First-principles data

According to r²SCAN, the (11-21) hexagonal Sc3Au2Hg3 surface in P-62m, no. 189 has a surface energy γ of 1.04 J m⁻².
At the r²SCAN level, the (10-17) surface of LiNbO3-type ZnSnO3 in R3c shows a surface energy γ of 1.63 J m⁻².
At the r²SCAN level, the (023) orthorhombic Zr4BeN2 surface in Cmcm, no. 63 shows a surface energy γ of 2.08 J m⁻².
According to r²SCAN, the (310) surface of KPaO3 in Pm-3m has a surface energy γ of 1.12 J m⁻².
According to RPBE, the (100) orthorhombic AgGa surface in Pnma, no. 62 has a surface energy γ of 0.35 J m⁻².
At the r²SCAN level, the (021) monoclinic Cs8Hg7CrH8F48 surface in Cm, no. 8 (remark: perhaps lowered by a distortion) shows a surface energy γ of 0.16 J m⁻².
According to r²SCAN, the (201) monoclinic TaPt3 surface in P21/m, no. 11 has a surface energy γ of 2.24 J m⁻².
At the r²SCAN level, the (021) surface of Zr2O in Pbcn shows a surface energy γ of 1.87 J m⁻².